Computed values

Within r²SCAN, B-doped wurtzite GaN with B on 16.7% of cation sites (ε = +3% (biaxial), (0001) film, Ga40B8N48 SQS supercell, collective wurtzite-to-wurtzite inversion via the layered-hexagonal geometry) (remark: the same calculation in r2SCAN+rVV10 missed its lab check; real films switch at far lower fields) is found to have a theoretical intrinsic coercivity from the steepest slope of the polarization-reversal path, forward of 34.8 MV/cm and an intrinsic switching field from the maximum slope of the energy path, backward of 34.4 MV/cm.

polar o-HfO2 with 3.12% of the cations replaced by Ba and 1.56% of the O sites left vacant as compensation ((111)-oriented film at -3% epitaxial strain, biaxial, one Hf31BaO63 special quasirandom structure, uniform switching through the Pbcm phase, oxygen ions passing through the cation planes) was studied in LDA (remark: the same calculation in r2SCAN+rVV10 missed its lab check; real films switch at far lower fields), where its theoretical intrinsic coercivity from the steepest slope of the polarization-reversal path, forward equals 17.9 MV/cm and its intrinsic switching field from the maximum slope of the energy path, backward equals 21.7 MV/cm.